F in place of one Si atom 0.6 Å below the Si-terminated hexagonal MoSi2(10-11) surface, F relaxes off the site / RPBE on rescaled rev-vdW-DF2 geometries (remark: the same calculation in rev-vdW-DF2 missed its lab check on pure metals; metastable, as a structure with a displaced host atom lies over 1 eV lower) / E_f(F_Si) vs. HF(g) − 0.5 H₂(g) and solid Si 0.61 eV / E_seg (vs. equivalent site 4.5 Å deep, negative when this site is preferred) -3.04 eV
reaction MoHCp(CO)3* + O* → MoHCp(CO)2* + CO2* on Mo(110) / optB88-vdW//rev-vdW-DF2 (remark: the same calculation in rev-vdW-DF2 missed its lab check; only an estimate, as no saddle converged) / activation energy relative to the separately adsorbed reactants 1.72 eV
freestanding (011)-oriented ZrO₂ thin film 8 cation layers thick, cut from the ferroelectric orthorhombic Pca2_1 phase, polar axis c, 1×2 cell, with 1 × (OH⁻ added on the positive face and H⁺ added on the negative face) per 76 Å² cell / one-shot HSE06 on r2SCAN+rVV10 orbitals and geometries (remark: this method missed its lab check; sensitive to the arrangement of H; the k-mesh can miss a band edge) / ionization energy from the bulk VBM at the positive polar surface 7.38 eV / IE from the bulk valence band edge (P⁻ face) 7.48 eV
amorphous SiOCN with 11 at.% H (Si₄₀O₄₀N₁₈C₁₀H₁₄ model), reaction Si-C + H2 → Si-H + H-C of one molecule with one Si-C bond, at one 1.98 Å bond picked for a low transition state, with the attacked Si bonded to 2 O, 1 N and 1 C, and the leaving C to 2 H and 2 Si at angles of 97°, 109° and 140° to the bond / r2SCAN+rVV10 (remark: the glass is a bond-switching model) / ZPE correction to the energy of the unreacted molecule next to the bond (relative to the free gas and bare glass) 0.08 eV / zero-point energy correction to the reaction energy (relative to the free gas and the empty glass) 0.28 eV
polar orthorhombic (Pca21) HfO2, (111) film at +3% biaxial strain, uniform polarization reversal through the tetragonal structure / DFT (r2SCAN) (remark: the same calculation in r2SCAN+rVV10 missed its lab check; the tetragonal structure is no minimum here, so the path may pass by others; real films switch at far lower fields) / forward intrinsic coercive field (maximum-slope estimate from the switching path) 12.5 MV/cm / ideal coercive field from the steepest point of the switching energy profile, backward 13.2 MV/cm
gas-phase dissociative ionization e⁻ + Ga(NEtMe)2 → Ga(NEtMe) + NEtMe⁺ (rearranged) + 2 e⁻ / r2SCAN-D4//ωB97X-D3(BJ) (remark: not checked against measurements) / thermodynamic threshold energy at 0 K 6.38 eV
MoC [P6̄m2, #187], Co diffusion by exchange with a vacancy, on C's site, paired with a vacancy of C / DFT (r2SCAN) (remark: not checked against measurements; activation energies built on it missed their lab check) / diffusion barrier along [110] 2.62 eV / upper bound on E_m for in-plane migration in (001) 2.66 eV / upper bound on the 3D migration barrier 3.93 eV / highest transition-state energy among the impurity hops, referenced to the ground-state impurity–vacancy complex 2.62 eV
wz-AlN with a cation-site Y concentration of 33.3%, (0001) film at +2% biaxial strain, one quasi-random Al32Y16N48 cell / DFT (PBEsol) (remark: the same calculation in r2SCAN+rVV10 missed its lab check) / piezoelectric coupling coefficient k_t^2 20.0 %
gas-phase dissociative ionization e⁻ + ZnEt(iBu) → ZnEt + iBu⁺ (rearranged) + 2 e⁻ / PBE0-D3(BJ)//ωB97X-D3(BJ) (remark: not checked against measurements) / thermodynamic threshold energy at 0 K 9.22 eV
TaC [Fm3̄m, #225], Ru diffusion by exchange with a vacancy, on C's site, paired with a vacancy of C, rich limits set by the pure elements or spontaneous vacancies, ignoring other compounds / optB86b-vdW on r2SCAN geometries (remark: the same calculation in r2SCAN missed its lab check; diffusion in real samples may be far faster) / Ta-rich activation energy for diffusion via equilibrium vacancies 2.61 eV / C-rich activation energy for diffusion via equilibrium vacancies 3.21 eV
amorphous Ga-Zn mixed oxide with a molar Ga-to-Zn ratio of 1:2, O atom (bonded to 2 Ga and 2 Zn at 1.85 to 2.17 Å), defect-free, quenched sample 2 / HSE06 on r2SCAN geometries (remark: such values missed their lab check; a learned potential made the glass) / C_Q(¹⁷O) -2.90 MHz
CuAu-ordered AlGaAs₂ [P4̄m2, #115], Ge incorporated on the Al sublattice, an ordered alloy, with the pure elements as reservoirs / rev-vdW-DF2 with HSE06 band edges (remark: not checked against measurements) / E_form (E_F at midgap) 1.32 eV / favored charge state for the Fermi level at the gap center 1 e
bare rutile TiO2(110), ordered monolayer of the thiol C18H38S (R-SH → RS* + H*, R = octadecyl, H* on a surface anion), 5.23 molecules per nm², 2 per cell / rev-vdW-DF2 (remark: sensitive to the slab's thickness; not every molecule is bonded to the surface; protons moved, so the layer isn't quite the equation's product) / number of gauche dihedrals in the tail chains 0 per cell / average number of bonds anchoring the adsorbate to the surface 0.5 per molecule / bond distance between the adsorbate S and the surface Ti 2.39 Å
ZnInGaO4 [R3m], Ti on Zn's site / r2SCAN with HSE06 band edges (remark: a further charge may be stable; this method missed its lab check) / maximum stable charge state, q_max 2 e / lowest value of q among the stable charge states 0.00 e
O interstitial in amorphous In-Ga-O (In:Ga = 2:1), at a site where it rests at charge 0 as a peroxide ion, with O bonded to In at 2.15 Å, In at 2.15 Å, and O bonded to Ga at 1.93 Å, In at 2.30 Å / HSE06 (relaxed in HSE06) (remark: a learned potential made the glass; not checked against measurements, and a related check on crystals missed; the RPA puts such levels lower in energy; one site in one model) / trap depth E_c − E_t (0/−2) 0.54 eV
Ga(OH)F(H₂O)–OGa(OH)₂(H₂O) + H2O (aqueous Ga–O cleavage, Ga₂O₃ cluster model), 3 further explicit waters, in pure water, hydrolysis / B3LYP-D4/C-PCM (remark: this method missed its lab check; the metal has fewer neighbors than in many solids, so may react far more easily than its film; the metal may hold too few waters; ωB97M-V's barriers on metals are below measured ones; forms with a further bridge, which can be much lower, were left out) / ΔG at 25 °C from the lower to the upper of the two points defining the ωB97M-V barrier 35.9 kJ mol⁻¹
INT2 for Ge–O bond cleavage in GeCl₃-OGeH₃ (GeO₂ cluster model) by aqueous HF₂⁻, 3 further explicit waters, etchant at 1 mol/L, associative path; at this point: adduct / ωB97M-V/SMD//B3LYP-D4 / Ge(central)–O(leaving) Wiberg index 0.57 / partial charge on the central Ge from IAO population analysis 1.32 e / IAO partial charge of the leaving oxygen atom -0.86 e / new-bond Ge–F Wiberg index 0.46
hydroxylated α-quartz SiO₂(0001) (9.7 geminal silanols/nm²), ordered monolayer of the silanetriol C6H8O3Si (O-H* + R-Si(OH)3 → O-Si(OH)2R* + H2O, R = phenyl) / rev-vdW-DF2 (remark: not checked against measurements; the silanes aren't cross-linked; a small difference, which magnifies errors; at one density or more, includes a rearrangement of the surface) / ΔE per added molecule (3.25 → 4.87 molecules/nm², ΔE < 0 favorable) -1.0 eV
4H-SiC, complex of a C-site vacancy and As incorporated on the Si sublattice, in its lowest form at each charge / hybrid DFT (HSE06) (remark: its two charges lie on unlike sites or axes; not checked against measurements) / (+1/0) charge transition level above the VBM at -1.5% hydrostatic volume change 2.164 eV / (+1/0) charge transition level above the VBM at +1.5% hydrostatic volume change 2.164 eV / defect level E(+1/0) − E_v, (001) biaxial strain of +2% 1.822 eV / Fermi level above E_V at which the stable charge state changes between +1 and 0, for the lowest-energy defect orientation at -1% strain under uniaxial stress along [100] 2.007 eV / Fermi level above E_V at which the stable charge state changes between +1 and 0, for the lowest-energy defect orientation at +1% strain under uniaxial stress along [100] 1.998 eV
gas-phase reaction SiMe2(NMe2)2 → SiHMe2(NMe2) + MeN=CH2 / ωB97M-V//PBE0-D3(BJ) (remark: not checked against measurements) / ΔH_298K for the reaction 163.3 kJ mol⁻¹ / free energy change ΔG for the reaction at 298 K, 1 bar 108 kJ mol⁻¹ / free energy change ΔG for the reaction at 500 K, 1 bar 70 kJ mol⁻¹ / free energy change ΔG for the reaction at 700 K, 1 bar 32 kJ mol⁻¹
clean TiN(100), ordered monolayer of the sulfonic acid C12H26O3S (R-SO3H → RSO3* + ½ H2, R = dodecyl), 4.48 molecules per nm², 2 per cell / rev-vdW-DF2 (remark: this kind of calculation missed its lab check) / monolayer thickness (top atom of the uncoated surface to top atom of the molecules, excluding H) 14.9 Å
sublimation Ga2(NEt2)2H4(s) → Ga2(NEt2)2H4(g), molecular crystal, space group P21/c, 2 formula units per primitive cell, hypothetical packing copied from the Al analogue / r2SCAN-D4//rev-vdW-DF2 (remark: the same calculation in rev-vdW-DF2 missed its lab check on differences between like compounds) / sublimation energy at 0 K without ZPE 84.1 kJ mol⁻¹ / sublimation enthalpy at 298 K from the static energy with a −2RT correction 79.1 kJ mol⁻¹ / D4 term of the sublimation energy excluding zero-point and thermal effects 57.0 kJ mol⁻¹
pristine W(110), O atom (in C5MoO5; bonded to C, and to W of the surface; one of 2 alike) of reacted Mo(CO)6 (split into C5MoO5 (on W) and CO (on W)), coverage 0.88 per nm² / RPBE ΔSCF on r2SCAN+rVV10 geometries (remark: not checked against measurements; other products may be lower) / O 1s binding energy plus the adsorbate-free surface's work function, minus the 1s binding energy of O bonded to C in gaseous hexacarbonylmolybdenum -4.23 eV
I atom elimination from RuI₂(CO)₄ upon gas-phase electron capture to leave the RuI(CO)₄⁻ anion / ωB97M-V//ωB97X-D3(BJ) (remark: not checked against measurements) / thermodynamic threshold energy at 0 K -0.52 eV
Cu₂O(100) with bridging OH at an areal density of 5.6/nm², standing in for copper's native oxide, tricarbonyl(trimethylenemethane)ruthenium adsorbed on a full inhibitor layer of 3-hexyne (bound by hexyne + H* → C6H11*; 2.8 per nm²), less one molecule per cell,, 1.43 nm² cell, gas at 10 Pa / transition-state theory on r2SCAN+rVV10 (remark: not checked against measurements; with estimated vibrations) / log₁₀ of the equilibrium fractional surface coverage of the undissociated molecule at 250 °C, reactions excluded -6.4
C [Fd-3m], interstitial N, charge +1 / r2SCAN + T-matrix (remark: not checked against measurements) / phonon-scattering resonance frequency f_res 9.5 THz
GaAs [F-43m], antiphase boundary on (110), after sliding sideways from the ideal structure, with 10×10²⁰ free electrons per cm³ / HSE06 on r2SCAN geometries (remark: not checked against measurements; the cell has little or no gap) / planar fault energy 457 mJ/m²
gaseous Co(acac)(CO)2, acac: acetylacetonato / PBE0-D3(BJ) (remark: a ground state's spin is unsure) / singlet energy relative to the triplet 5.9 kJ mol⁻¹
aqueous SiH(GeH₃)F-GeH₃ + F⁻ reaction (Si–Ge cleavage, SiGe cluster model), 3 further explicit waters, etchant at 1 mol/L, associative path / PBE0-D3(BJ)/SMD//B3LYP-D4 (remark: this method missed its lab check) / free energy of the product complex with respect to the isolated reactants at 25 °C -59.7 kJ mol⁻¹
In-Ga-Zn oxide (amorphous, 1:1:4 metal atomic ratio), O vacancy (charge +1; the missing O was bonded to 4 Zn; nearest metals Zn at 1.9 Å, Zn at 2.1 Å, Zn at 2.3 Å, Zn at 3.1 Å and In at 3.5 Å) / HSE06 on r2SCAN geometries (remark: not checked against measurements; a learned potential made the glass; this form is never the stable one in HSE06) / standard deviation σ of the entire In, Ga and H hyperfine pattern in ESR 5.9 mT / standard deviation of the full EPR spectrum due to In, Ga and H hyperfine splittings excluding the largest-contributing nucleus 1.8 mT / spin participation number divided by the number of atoms in the cell (N ≈ 160) 0.054
HCHO* dissociation to CH₂* and O* on the Mo/N termination of β-Mo₂N(001) / harmonic transition-state theory on r2SCAN+rVV10//rev-vdW-DF2 (remark: the same calculation in rev-vdW-DF2 missed its lab check on barriers) / log10 of the rate constant of the forward reaction in s⁻¹ at 200 °C 1.7 / log10 of the rate constant of the forward reaction in s⁻¹ at 300 °C 3.8 / log10 of the rate constant of the forward reaction in s⁻¹ at 400 °C 5.2 / log10 of the reverse rate constant in s⁻¹ at 300 °C, per site at unit coverages -1.8 / log₁₀ of the surface reaction probability per collision from the gas phase at 300 °C 0.0
In-Ga-Zn oxide (amorphous, 1:3:2 metal atomic ratio), Zn atom (bonded to 5 O; to 4 O without the defect; 3.46 Å from the defect) at an O vacancy (charge +2; the missing O was bonded to 3 Ga; nearest metals Ga at 1.7 Å, Ga at 1.9 Å, Zn at 3.1 Å, Zn at 3.3 Å and Ga at 3.4 Å) / DFT (r2SCAN) (remark: not checked against measurements; a learned potential made the glass; includes a lasting rearrangement of the glass; without the cell's charged background, about 0.2 eV higher per unit of positive charge; with the core hole its sign may differ) / Zn 1s binding energy shift in the initial-state approximation, relative to the Zn mean in the pristine film -0.22 eV / initial-state Zn 1s core-level binding energy shift relative to the same atom in the defect-free structure -0.16 eV